{"formula": "2H-MoSe2 (P63/mmc) with Br on 2.08% of the Se sites (6.7×10²⁰ cm⁻³)", "case": "bulk layered crystal, periodic array of neutral dopants, at the undoped r2SCAN+rVV10 lattice, no spin-orbit coupling", "xc": "LAK on r2SCAN+rVV10 geometries", "remark": "not checked against measurements", "shift of the valence band edge on doping (aligned at the host's cores) [eV]": -0.026, "spectral weight kept by the valence band edge [%]": 99, "share of the valence band edge on Br [%]": 0.1, "shift of the conduction band edge on doping (aligned at the host's cores) [eV]": -0.066, "spectral weight kept by the conduction band edge [%]": 91, "share of the conduction band edge on Br [%]": 1.7}
{"formula": "monoclinic ZrO2", "sg": "P21/c", "case": "Cl on O's site next to Si on Zr's site, charge 0, spin 1/2, on the O site with 3 Zr at a mean 2.09 Å, about C1 symmetry, nucleus: Zr with 7 O at 2.05 to 2.32 Å, 5.65 Å from the atom with the most spin", "xc": "PBEsol on HSE06 geometries", "remark": "this charge is never the stable one", "net spin on the atom (in its Voronoi cell) [electrons]": 0.012}